crystal, case, theory, remark, result
gaseous [AlI3]2, name: aluminium triiodide dimer, binary-encounter-Bethe (BEB) theory on Hartree-Fock orbitals with an ωB97M-V threshold, not checked against measurements, total electron ionization (EI) cross-section maximum 34.5 Å²; energy of the electron-impact ionisation cross-section maximum 54 eV
gaseous GaH2(NMe3), name: dihydrido(trimethylamine)gallium, binary-encounter-Bethe (BEB) theory on Hartree-Fock orbitals with an ωB97M-V threshold, not checked against measurements, total electron ionization (EI) cross-section maximum 14.3 Å²; energy of the electron-impact ionisation cross-section maximum 72 eV
gaseous PhCOOH, name: benzoic acid, binary-encounter-Bethe (BEB) theory on Hartree-Fock orbitals with an ωB97M-V threshold, -, total electron ionization (EI) cross-section maximum 16.1 Å²
gaseous SiCl, name: chlorosilylidyne radical, binary-encounter-Bethe (BEB) theory on Hartree-Fock orbitals with an ωB97M-V threshold, -, total electron ionization (EI) cross-section maximum 7.18 Å²
gaseous IrO(OH)2, name: dihydroxooxoiridium, binary-encounter-Bethe (BEB) theory on Hartree-Fock orbitals with an ωB97M-V threshold, not checked against measurements; Hartree-Fock's electronic state may differ from DFT's, total electron ionization (EI) cross-section maximum 9.38 Å²; energy of the electron-impact ionisation cross-section maximum 94 eV
gaseous IF3, name: iodine trifluoride, binary-encounter-Bethe (BEB) theory on Hartree-Fock orbitals with an ωB97M-V threshold, not checked against measurements, total electron ionization (EI) cross-section maximum 6.58 Å²; energy of the electron-impact ionisation cross-section maximum 104 eV
gaseous OiPr, name: isopropoxyl radical, binary-encounter-Bethe (BEB) theory on Hartree-Fock orbitals with an ωB97M-V threshold, -, total electron ionization (EI) cross-section maximum 8.92 Å²
gaseous Al(O2CH)3, name: tris(formato)aluminium, binary-encounter-Bethe (BEB) theory on Hartree-Fock orbitals with an ωB97M-V threshold, not checked against measurements, total electron ionization (EI) cross-section maximum 14.6 Å²; energy of the electron-impact ionisation cross-section maximum 98 eV
gaseous ZnH(SiH3), name: hydrido(silyl)zinc, binary-encounter-Bethe (BEB) theory on Hartree-Fock orbitals with an ωB97M-V threshold, not checked against measurements, total electron ionization (EI) cross-section maximum 7.94 Å²; energy of the electron-impact ionisation cross-section maximum 63 eV
gaseous LuS, name: lutetium monosulfide, binary-encounter-Bethe (BEB) theory on Hartree-Fock orbitals with an ωB97M-V threshold, not checked against measurements; Hartree-Fock's electronic state may differ from DFT's, total electron ionization (EI) cross-section maximum 10.2 Å²; energy of the electron-impact ionisation cross-section maximum 52 eV
gaseous Zn(OSiMe3)2, name: bis(trimethylsiloxo)zinc, binary-encounter-Bethe (BEB) theory on Hartree-Fock orbitals with an ωB97M-V threshold, not checked against measurements, total electron ionization (EI) cross-section maximum 27.9 Å²; energy of the electron-impact ionisation cross-section maximum 78 eV
gaseous GaBr3(NHMe2), name: tribromo(dimethylamine)gallium, binary-encounter-Bethe (BEB) theory on Hartree-Fock orbitals with an ωB97M-V threshold, not checked against measurements, total electron ionization (EI) cross-section maximum 21.6 Å²; energy of the electron-impact ionisation cross-section maximum 68 eV
gaseous InMe(NH2), name: amido(methyl)indium, binary-encounter-Bethe (BEB) theory on Hartree-Fock orbitals with an ωB97M-V threshold, not checked against measurements, total electron ionization (EI) cross-section maximum 10.0 Å²; energy of the electron-impact ionisation cross-section maximum 74 eV
gaseous Pd(OAc)2, name: bis(acetato)palladium, binary-encounter-Bethe (BEB) theory on Hartree-Fock orbitals with an ωB97M-V threshold, not checked against measurements; Hartree-Fock's electronic state may differ from DFT's, total electron ionization (EI) cross-section maximum 18.2 Å²; energy of the electron-impact ionisation cross-section maximum 93 eV
gaseous GeH3(iBu), name: isobutylgermane, binary-encounter-Bethe (BEB) theory on Hartree-Fock orbitals with an ωB97M-V threshold, not checked against measurements, total electron ionization (EI) cross-section maximum 15.1 Å²; energy of the electron-impact ionisation cross-section maximum 70 eV
gaseous P(OMe)3, name: trimethoxyphosphine, binary-encounter-Bethe (BEB) theory on Hartree-Fock orbitals with an ωB97M-V threshold, not checked against measurements, total electron ionization (EI) cross-section maximum 15.2 Å²; energy of the electron-impact ionisation cross-section maximum 84 eV
gaseous GaMeEt, name: ethyl(methyl)gallium, binary-encounter-Bethe (BEB) theory on Hartree-Fock orbitals with an ωB97M-V threshold, not checked against measurements, total electron ionization (EI) cross-section maximum 12.1 Å²; energy of the electron-impact ionisation cross-section maximum 70 eV
gaseous InMe2(NMe2), name: (dimethylamido)dimethylindium, binary-encounter-Bethe (BEB) theory on Hartree-Fock orbitals with an ωB97M-V threshold, not checked against measurements, total electron ionization (EI) cross-section maximum 18.3 Å²; energy of the electron-impact ionisation cross-section maximum 74 eV
gaseous GeMe2(OMe), name: methoxodimethylgermanium, binary-encounter-Bethe (BEB) theory on Hartree-Fock orbitals with an ωB97M-V threshold, not checked against measurements, total electron ionization (EI) cross-section maximum 13.5 Å²; energy of the electron-impact ionisation cross-section maximum 74 eV
gaseous SiH2(NHMe2), name: (dimethylamine)dihydridosilicon, binary-encounter-Bethe (BEB) theory on Hartree-Fock orbitals with an ωB97M-V threshold, not checked against measurements, total electron ionization (EI) cross-section maximum 12.7 Å²; energy of the electron-impact ionisation cross-section maximum 64 eV
gaseous Zn(CH2tBu)Cl, name: chloro(neopentyl)zinc, binary-encounter-Bethe (BEB) theory on Hartree-Fock orbitals with an ωB97M-V threshold, not checked against measurements, total electron ionization (EI) cross-section maximum 18.7 Å²; energy of the electron-impact ionisation cross-section maximum 76 eV
gaseous PO2, name: phosphorus dioxide, binary-encounter-Bethe (BEB) theory on Hartree-Fock orbitals with an ωB97M-V threshold, not checked against measurements, total electron ionization (EI) cross-section maximum 4.98 Å²; energy of the electron-impact ionisation cross-section maximum 94 eV
gaseous HfOBr2, name: dibromooxohafnium, binary-encounter-Bethe (BEB) theory on Hartree-Fock orbitals with an ωB97M-V threshold, not checked against measurements; Hartree-Fock's electronic state may differ from DFT's, total electron ionization (EI) cross-section maximum 12.6 Å²; energy of the electron-impact ionisation cross-section maximum 70 eV
gaseous Mo(NMe2)2, name: bis(dimethylamido)molybdenum, binary-encounter-Bethe (BEB) theory on Hartree-Fock orbitals with an ωB97M-V threshold, not checked against measurements; Hartree-Fock's electronic state may differ from DFT's, total electron ionization (EI) cross-section maximum 21.0 Å²; energy of the electron-impact ionisation cross-section maximum 74 eV
gaseous ZnMe(NEtMe), name: (ethylmethylamido)(methyl)zinc, binary-encounter-Bethe (BEB) theory on Hartree-Fock orbitals with an ωB97M-V threshold, not checked against measurements, total electron ionization (EI) cross-section maximum 16.4 Å²; energy of the electron-impact ionisation cross-section maximum 77 eV
gaseous ZrOF2, name: difluorooxozirconium, binary-encounter-Bethe (BEB) theory on Hartree-Fock orbitals with an ωB97M-V threshold, not checked against measurements; Hartree-Fock's electronic state may differ from DFT's, total electron ionization (EI) cross-section maximum 7.29 Å²; energy of the electron-impact ionisation cross-section maximum 104 eV
gaseous Sn(O2CH)2, name: bis(formato)tin, binary-encounter-Bethe (BEB) theory on Hartree-Fock orbitals with an ωB97M-V threshold, not checked against measurements, total electron ionization (EI) cross-section maximum 11.8 Å²; energy of the electron-impact ionisation cross-section maximum 89 eV
gaseous Ge(OAc)2, name: bis(acetato)germanium, binary-encounter-Bethe (BEB) theory on Hartree-Fock orbitals with an ωB97M-V threshold, not checked against measurements, total electron ionization (EI) cross-section maximum 16.2 Å²; energy of the electron-impact ionisation cross-section maximum 88 eV
gaseous SnHMe, name: hydrido(methyl)tin, binary-encounter-Bethe (BEB) theory on Hartree-Fock orbitals with an ωB97M-V threshold, not checked against measurements, total electron ionization (EI) cross-section maximum 8.24 Å²; energy of the electron-impact ionisation cross-section maximum 56 eV
gaseous Ir(OH), name: hydroxoiridium, binary-encounter-Bethe (BEB) theory on Hartree-Fock orbitals with an ωB97M-V threshold, not checked against measurements; its ionization threshold is unsure; Hartree-Fock's electronic state may differ from DFT's, total electron ionization (EI) cross-section maximum 8.16 Å²; energy of the electron-impact ionisation cross-section maximum 77 eV
gaseous Sn(CH2tBu)Cl3, name: trichloro(neopentyl)tin, binary-encounter-Bethe (BEB) theory on Hartree-Fock orbitals with an ωB97M-V threshold, not checked against measurements, total electron ionization (EI) cross-section maximum 24.6 Å²; energy of the electron-impact ionisation cross-section maximum 73 eV
gaseous SiMeF3, name: trifluoro(methyl)silane, binary-encounter-Bethe (BEB) theory on Hartree-Fock orbitals with an ωB97M-V threshold, not checked against measurements, total electron ionization (EI) cross-section maximum 7.43 Å²; energy of the electron-impact ionisation cross-section maximum 103 eV